Relaxed structures from a DFT study of these cases:
- the reaction Hf(NH2)2* + Cl* + NH3(g) → Hf(NH2)3* + HCl(g) at a top Hf atom (originally bonded to 4 O and 3 Cl) on chlorinated monoclinic HfO2(-111), with 9.2 Cl per nm²
- the reaction Hf(NH2)3* + Cl* → Hf vacancy + HfCl(NH2)3(g) at a top Hf atom (originally bonded to 4 O and 3 Cl) on chlorinated monoclinic HfO2(-111), with 9.2 Cl per nm²
- the reaction Hf* + 4 Cl* → Hf vacancy + HfCl4(g) at a top Hf atom (originally bonded to 4 O and 3 Cl) on chlorinated monoclinic HfO2(-111), with 9.2 Cl per nm²
- the reaction Hf* + 4 Cl* + 3 NH3(g) → Hf vacancy + HfCl(NH2)3(g) + 3 HCl(g) at a top Hf atom (originally bonded to 4 O and 3 Cl) on chlorinated monoclinic HfO2(-111), with 9.2 Cl per nm²
- a top Hf atom (originally bonded to 4 O and 3 Cl) carrying 2 NH2 (the surface has 2 Cl fewer) on chlorinated monoclinic HfO2(-111), with 9.2 Cl per nm²
- a top Hf atom (originally bonded to 4 O and 3 Cl) carrying 3 NH2 (the surface has 3 Cl fewer) on chlorinated monoclinic HfO2(-111), with 9.2 Cl per nm²

They can include metastable forms and reference structures, such as a clean host or a free molecule. Learned potentials proposed many of the starting structures, and made any amorphous part.

A slab (21 Cl, 6 H, 36 Hf, 3 N and 60 O atoms), relaxed in r2SCAN+rVV10 with the first 42 atoms held:
126
Lattice="11.8704 0 0 -4.9449 11.0328 0 0 0 30" pbc="T T F"
Cl 4.511 2.11 6
Cl -1.092 5.788 6.001
Cl 5.171 9.465 6
Cl -0.351 2.509 6.469
Cl 5.913 6.187 6.468
Cl 0.31 9.863 6.469
Cl 7.944 3.608 6.684
Cl 2.34 7.286 6.684
Cl -3.265 10.963 6.684
Cl 7.888 0.628 6.99
Cl 2.283 4.305 6.99
Cl -3.322 7.982 6.99
O 10.39 0.469 8.192
Hf 9.594 2.335 8.177
O 4.785 4.146 8.191
Hf 3.989 6.012 8.177
O -0.821 7.824 8.192
Hf -1.616 9.69 8.177
Hf 3.752 2.41 8.281
Hf -1.853 6.087 8.281
Hf 4.413 9.765 8.281
O 4.139 0.48 8.472
O -1.466 4.158 8.473
O 4.799 7.835 8.473
Hf 6.124 0.074 8.667
Hf 0.519 3.752 8.666
Hf 6.784 7.429 8.666
O 1.78 2.051 8.759
O 8.045 5.729 8.76
O 2.44 9.406 8.759
Hf 0.452 0.42 8.874
Hf 6.717 4.098 8.874
Hf 1.112 7.775 8.874
O 5.896 2.092 9.122
O 0.29 5.77 9.121
O 6.556 9.447 9.121
O -0.585 2.196 9.509
O 5.681 5.873 9.509
O 0.076 9.551 9.509
O 8.383 2.891 9.671
O 2.777 6.569 9.671
O -2.828 10.246 9.671
O 3.751 2.923 10.394
O -1.837 6.594 10.392
O 4.426 10.285 10.383
O 6.618 0.194 10.743
O 7.294 7.548 10.741
O 1.02 3.869 10.752
O 0.228 0.291 10.989
O 6.49 3.956 10.987
O 0.889 7.649 10.983
Hf 5.431 2.032 11.27
Hf -0.149 5.715 11.284
Hf 6.105 9.37 11.275
O 4.855 7.761 11.417
O 4.185 0.407 11.451
O -1.405 4.087 11.464
Hf -0.274 2.315 11.628
Hf 5.997 5.985 11.63
Hf 0.373 9.671 11.625
Hf 8.53 3.485 11.673
Hf 2.928 7.153 11.668
Hf -2.69 10.834 11.677
O 4.068 5.36 11.815
O -1.549 9.05 11.837
O 9.676 1.68 11.861
Hf 8.421 0.058 11.955
Hf 2.811 3.758 11.989
Hf -2.795 7.409 11.977
O 1.743 1.831 12.312
O 8.042 5.48 12.276
O 2.405 9.191 12.279
O 7.227 1.904 12.509
O 1.651 5.602 12.513
O -3.984 9.271 12.512
O 4.48 2.814 12.888
O -1.081 6.553 12.881
O 5.14 10.148 12.89
O 6.149 6.549 13.59
O -0.161 2.873 13.67
O 3.296 7.318 13.733
O 0.524 10.263 13.664
O 8.843 3.548 13.763
O -2.376 10.956 13.769
O 8.003 0.003 14.125
O -3.233 7.341 14.114
O 2.37 3.697 14.175
Hf 1.54 1.683 14.428
Hf 7.776 5.369 14.442
Hf 2.232 9.043 14.385
O 0.177 0.071 14.526
Hf 7.715 2.028 14.547
O 6.462 3.718 14.53
O 0.905 7.437 14.506
Hf 2.216 5.76 14.624
Hf -3.544 9.358 14.578
O 4.194 5.275 14.771
O -1.523 8.965 14.837
Hf 4.489 3.351 14.937
Hf -1.096 7.041 14.934
Hf 5.14 10.711 14.944
O 9.664 1.607 15.001
O -2.11 5.293 15.045
Hf -0.735 10.776 15.148
O 3.429 1.626 15.22
Hf -1.36 3.441 15.169
Hf 4.989 7.166 15.202
O 4.058 9.018 15.312
N 6.678 8.612 15.82
Cl 6.014 1.374 16.243
N 6.548 5.933 16.246
Cl 0.379 5.27 16.308
H 7.342 8.009 16.316
N 3.191 6.735 16.446
Cl 0.403 2.285 16.621
H 6.357 9.219 16.592
Cl 0.963 9.424 16.636
H 6.169 5.079 16.654
Cl 8.519 3.373 16.834
Cl -2.73 10.562 16.813
H 7.129 6.311 16.993
H 2.759 7.454 17.018
H 3.351 5.927 17.054
Cl -2.175 7.275 17.196
Cl 4.107 3.747 17.357
Cl 5.145 10.854 17.399

A slab (21 Cl, 6 H, 36 Hf, 3 N and 60 O atoms), relaxed in r2SCAN+rVV10 with the first 42 atoms held:
126
Lattice="11.8704 0 0 -4.9449 11.0328 0 0 0 30" pbc="T T F"
Cl 4.511 2.11 6
Cl -1.092 5.788 6.001
Cl 5.171 9.465 6
Cl -0.351 2.509 6.469
Cl 5.913 6.187 6.468
Cl 0.31 9.863 6.469
Cl 7.944 3.608 6.684
Cl 2.34 7.286 6.684
Cl -3.265 10.963 6.684
Cl 7.888 0.628 6.99
Cl 2.283 4.305 6.99
Cl -3.322 7.982 6.99
O 10.39 0.469 8.192
Hf 9.594 2.335 8.177
O 4.785 4.146 8.191
Hf 3.989 6.012 8.177
O -0.821 7.824 8.192
Hf -1.616 9.69 8.177
Hf 3.752 2.41 8.281
Hf -1.853 6.087 8.281
Hf 4.413 9.765 8.281
O 4.139 0.48 8.472
O -1.466 4.158 8.473
O 4.799 7.835 8.473
Hf 6.124 0.074 8.667
Hf 0.519 3.752 8.666
Hf 6.784 7.429 8.666
O 1.78 2.051 8.759
O 8.045 5.729 8.76
O 2.44 9.406 8.759
Hf 0.452 0.42 8.874
Hf 6.717 4.098 8.874
Hf 1.112 7.775 8.874
O 5.896 2.092 9.122
O 0.29 5.77 9.121
O 6.556 9.447 9.121
O -0.585 2.196 9.509
O 5.681 5.873 9.509
O 0.076 9.551 9.509
O 8.383 2.891 9.671
O 2.777 6.569 9.671
O -2.828 10.246 9.671
O 3.765 2.902 10.397
O -1.879 6.574 10.417
O 4.453 10.27 10.373
O 6.615 0.194 10.727
O 0.997 3.854 10.739
O 7.289 7.537 10.755
O 0.239 0.284 10.996
O 6.496 3.974 10.957
O 0.876 7.638 10.994
Hf 5.455 2.019 11.264
Hf -0.191 5.704 11.278
Hf 6.13 9.367 11.267
O 4.215 0.416 11.531
Hf 5.97 5.965 11.55
O 4.872 7.757 11.46
Hf -0.268 2.3 11.637
O -1.42 4.084 11.555
Hf 0.399 9.647 11.648
Hf 8.509 3.462 11.715
Hf 2.912 7.186 11.705
Hf -2.675 10.819 11.689
O 9.668 1.683 11.846
O 4.043 5.374 11.779
O -1.555 9.041 11.806
Hf 8.389 0.078 11.907
Hf 2.81 3.766 11.961
Hf -2.785 7.429 12.035
O 2.46 9.203 12.234
O 1.789 1.827 12.303
O 7.924 5.488 12.381
O 7.22 1.954 12.46
O 1.584 5.557 12.467
O -3.964 9.272 12.547
O 4.618 2.972 12.889
O -1.091 6.573 12.916
O 5.169 10.16 12.873
O 0.499 10.007 13.648
O -0.185 2.684 13.661
O 3.025 7.249 13.742
O -2.336 10.957 13.795
O 8.764 3.5 13.888
O 8.02 0.012 13.978
Cl 5.644 6.44 14.047
O 2.562 3.735 14.083
O 8.557 7.34 14.169
Hf 1.485 1.653 14.418
Hf 7.833 5.351 14.539
Hf 1.901 5.695 14.537
Hf 2.25 9.01 14.464
O 0.232 0.057 14.598
Hf 7.643 1.876 14.675
Hf -3.453 9.354 14.679
O 5.651 1.386 14.843
Hf 5.105 10.617 14.822
Hf 4.524 3.127 14.914
O -1.484 8.909 14.927
Hf -1.035 6.94 15.04
O 0.937 7.466 15.039
O 0.116 5.04 15.05
Hf -0.665 10.863 15.119
Hf -1.323 3.512 15.191
O 9.677 1.516 15.264
O 6.59 3.749 15.263
O -2.256 5.313 15.3
O 3.279 1.686 15.41
O 3.828 9.3 15.57
Cl 6.526 8.826 16.21
Cl 3.594 5.318 16.308
Cl 0.535 2.506 16.642
N 7.37 5.76 16.712
Cl 0.986 9.925 16.717
H 6.479 6.242 16.838
N 7.574 1.662 16.894
Cl -2.598 10.498 16.885
H 6.816 1.056 17.194
H 8.438 1.241 17.21
N 9.424 3.621 17.203
H 8.074 6.338 17.177
Hf 7.222 3.732 17.488
Cl -1.338 7.038 17.479
H 9.784 4.507 17.579
Cl 4.922 2.854 17.689
H 9.776 2.898 17.829
Cl 7.399 4.11 19.782

A slab (21 Cl, 6 H, 36 Hf, 3 N and 60 O atoms), relaxed in r2SCAN+rVV10 with the first 42 atoms held:
126
Lattice="11.8704 0 0 -4.9449 11.0328 0 0 0 30" pbc="T T F"
Cl 4.511 2.11 6
Cl -1.092 5.788 6.001
Cl 5.171 9.465 6
Cl -0.351 2.509 6.469
Cl 5.913 6.187 6.468
Cl 0.31 9.863 6.469
Cl 7.944 3.608 6.684
Cl 2.34 7.286 6.684
Cl -3.265 10.963 6.684
Cl 7.888 0.628 6.99
Cl 2.283 4.305 6.99
Cl -3.322 7.982 6.99
O 10.39 0.469 8.192
Hf 9.594 2.335 8.177
O 4.785 4.146 8.191
Hf 3.989 6.012 8.177
O -0.821 7.824 8.192
Hf -1.616 9.69 8.177
Hf 3.752 2.41 8.281
Hf -1.853 6.087 8.281
Hf 4.413 9.765 8.281
O 4.139 0.48 8.472
O -1.466 4.158 8.473
O 4.799 7.835 8.473
Hf 6.124 0.074 8.667
Hf 0.519 3.752 8.666
Hf 6.784 7.429 8.666
O 1.78 2.051 8.759
O 8.045 5.729 8.76
O 2.44 9.406 8.759
Hf 0.452 0.42 8.874
Hf 6.717 4.098 8.874
Hf 1.112 7.775 8.874
O 5.896 2.092 9.122
O 0.29 5.77 9.121
O 6.556 9.447 9.121
O -0.585 2.196 9.509
O 5.681 5.873 9.509
O 0.076 9.551 9.509
O 8.383 2.891 9.671
O 2.777 6.569 9.671
O -2.828 10.246 9.671
O 3.761 2.908 10.393
O -1.876 6.576 10.416
O 4.454 10.274 10.376
O 6.614 0.194 10.73
O 0.999 3.855 10.739
O 7.289 7.537 10.756
O 0.239 0.283 10.997
O 6.497 3.978 10.958
O 0.877 7.638 10.996
Hf 5.447 2.024 11.271
Hf -0.189 5.703 11.281
Hf 6.126 9.368 11.273
O 4.869 7.76 11.448
O 4.209 0.413 11.524
O -1.421 4.082 11.541
Hf -0.268 2.304 11.626
Hf 5.975 5.967 11.551
Hf 0.401 9.647 11.639
Hf 8.51 3.465 11.716
Hf 2.915 7.186 11.703
Hf -2.676 10.815 11.686
O 4.048 5.379 11.788
O -1.555 9.04 11.802
Hf 8.389 0.081 11.909
O 9.671 1.684 11.85
Hf 2.826 3.763 11.972
Hf -2.777 7.422 12.037
O 2.465 9.204 12.234
O 1.777 1.834 12.308
O 7.929 5.49 12.382
O 7.22 1.959 12.462
O 1.586 5.555 12.474
O -3.967 9.261 12.555
O 4.599 2.955 12.88
O -1.098 6.555 12.919
O 5.166 10.162 12.884
O 0.51 10.015 13.635
O -0.195 2.714 13.664
O 3.03 7.253 13.743
O -2.351 10.954 13.785
O 8.784 3.504 13.885
O 8.022 0.025 13.984
Cl 5.671 6.491 14.033
O 2.566 3.745 14.112
O 8.579 7.328 14.191
Hf 1.483 1.65 14.411
Hf 7.847 5.356 14.542
Hf 1.899 5.709 14.536
Hf 2.249 9.012 14.456
O 0.223 0.067 14.595
Hf 7.63 1.894 14.666
Hf -3.458 9.351 14.677
O 5.639 1.386 14.845
Hf 5.092 10.633 14.835
O -1.484 8.91 14.888
Hf 4.5 3.125 14.965
O 0.928 7.476 15.028
O 0.116 5.048 15.057
Hf -1.052 6.932 15.067
Hf -0.673 10.852 15.087
Hf -1.29 3.498 15.192
O 6.578 3.774 15.194
O 9.657 1.54 15.297
O 3.259 1.657 15.411
O -2.26 5.274 15.36
O 3.819 9.308 15.573
Cl 6.52 8.853 16.221
Cl 3.613 5.397 16.323
Cl 0.554 2.502 16.634
N 7.307 5.772 16.695
Cl 0.962 9.938 16.722
H 6.477 6.357 16.792
N 7.458 1.721 16.893
Cl -2.591 10.479 16.883
H 6.755 1.012 17.092
N 4.95 2.958 17.245
H 8.055 6.254 17.198
H 8.327 1.401 17.303
H 4.886 1.985 17.536
Hf 6.937 3.765 17.45
Cl -1.346 7.157 17.458
Cl 9.484 3.628 17.683
H 4.246 3.432 17.804
Cl 6.607 4.252 19.71

A slab (21 Cl, 6 H, 36 Hf, 3 N and 60 O atoms), relaxed in r2SCAN+rVV10 with the first 42 atoms held:
126
Lattice="11.8704 0 0 -4.9449 11.0328 0 0 0 30" pbc="T T F"
Cl 4.511 2.11 6
Cl -1.092 5.788 6.001
Cl 5.171 9.465 6
Cl -0.351 2.509 6.469
Cl 5.913 6.187 6.468
Cl 0.31 9.863 6.469
Cl 7.944 3.608 6.684
Cl 2.34 7.286 6.684
Cl -3.265 10.963 6.684
Cl 7.888 0.628 6.99
Cl 2.283 4.305 6.99
Cl -3.322 7.982 6.99
O 10.39 0.469 8.192
Hf 9.594 2.335 8.177
O 4.785 4.146 8.191
Hf 3.989 6.012 8.177
O -0.821 7.824 8.192
Hf -1.616 9.69 8.177
Hf 3.752 2.41 8.281
Hf -1.853 6.087 8.281
Hf 4.413 9.765 8.281
O 4.139 0.48 8.472
O -1.466 4.158 8.473
O 4.799 7.835 8.473
Hf 6.124 0.074 8.667
Hf 0.519 3.752 8.666
Hf 6.784 7.429 8.666
O 1.78 2.051 8.759
O 8.045 5.729 8.76
O 2.44 9.406 8.759
Hf 0.452 0.42 8.874
Hf 6.717 4.098 8.874
Hf 1.112 7.775 8.874
O 5.896 2.092 9.122
O 0.29 5.77 9.121
O 6.556 9.447 9.121
O -0.585 2.196 9.509
O 5.681 5.873 9.509
O 0.076 9.551 9.509
O 8.383 2.891 9.671
O 2.777 6.569 9.671
O -2.828 10.246 9.671
O 3.771 2.925 10.349
O -1.878 6.592 10.415
O 4.45 10.291 10.383
O 6.626 0.195 10.733
O 0.989 3.858 10.73
O 7.286 7.55 10.756
O 0.231 0.274 10.999
O 6.492 3.982 10.964
O 0.883 7.648 10.998
Hf 5.47 2.005 11.224
Hf -0.197 5.706 11.268
Hf 6.116 9.377 11.278
O 4.84 7.766 11.386
O 4.212 0.4 11.478
O -1.415 4.084 11.525
Hf 5.967 5.978 11.556
Hf -0.278 2.298 11.657
Hf 8.513 3.492 11.729
Hf 2.914 7.196 11.711
Hf 0.398 9.652 11.654
Hf -2.672 10.809 11.686
O -1.543 9.028 11.827
Hf 8.395 0.097 11.936
O 9.666 1.702 11.871
Hf 2.782 3.762 11.896
O 4.057 5.369 11.856
Hf -2.797 7.426 12.034
O 1.791 1.816 12.262
O 2.467 9.211 12.268
O 7.935 5.521 12.368
O 7.227 1.984 12.462
O 1.566 5.569 12.461
O -3.951 9.259 12.567
O 4.489 2.84 12.779
O -1.106 6.53 12.922
O 5.165 10.184 12.885
O -0.169 2.689 13.686
O 0.498 10.038 13.654
O 3.026 7.229 13.757
O -2.289 10.94 13.797
O 8.878 3.591 13.909
O 8.035 0.095 14.015
O 2.532 3.737 14.018
Cl 5.791 6.824 13.955
O -3.205 7.343 14.223
Hf 1.53 1.655 14.386
O 6.421 3.886 14.522
Hf 7.779 5.38 14.534
Hf 1.9 5.688 14.507
Hf 2.258 9.03 14.466
O 0.254 0.071 14.556
Hf 7.629 2.012 14.661
Hf 4.531 3.154 14.717
Hf -3.421 9.383 14.699
Hf 5.104 10.675 14.842
O 5.692 1.435 14.886
O 0.078 5.059 15.047
Hf -1.057 6.934 15.017
O 0.927 7.467 15.016
O -1.449 8.908 15.06
Hf -0.621 10.9 15.156
Hf -1.285 3.493 15.3
O 9.653 1.573 15.36
O 3.336 1.706 15.392
O 3.877 9.28 15.508
O -2.376 5.31 15.597
Cl 3.714 5.143 16.253
Cl 6.568 8.987 16.289
Cl 0.735 2.436 16.583
N 7.148 5.799 16.639
Cl 1.125 10.015 16.699
H 6.711 6.704 16.802
Cl -2.529 10.563 16.909
Cl 7.477 2.693 17.047
H 6.473 5.107 16.956
N -1.007 6.748 17.272
N -1.532 3.844 17.518
H -0.148 6.24 17.471
Hf 9.005 5.613 17.783
H -0.931 7.631 17.768
H 9.919 3.043 17.984
H -0.636 3.951 17.985
Cl -3.355 7.737 18.771
Cl 8.401 4.552 19.811

A molecule (1 Cl, 6 H, 1 Hf and 3 N atoms), relaxed in r2SCAN+rVV10:
11
pbc="F F F"
Hf -0.242 0.327 0.299
Cl -1.376 1.859 1.702
N 0.509 1.215 -1.34
H 0.006 1.87 -1.924
H 1.459 1.153 -1.674
N -1.449 -1.146 -0.343
H -2.093 -1.664 0.241
H -1.578 -1.44 -1.301
N 1.3 -0.555 1.238
H 1.482 -1.547 1.293
H 1.982 -0.072 1.809
